Computed values

crystal & system & theory & remark & IP [eV] \\
\hline
ScGe$_{2}$SbS$_{5}$ & atomically thin sheet, -2% biaxial strain in its plane & TPSS & doubtful & 6.33 \\
GeSb$_{2}$Se$_{4}$ & atomically thin sheet & vdW-DF-cx & doubtful & 4.90 \\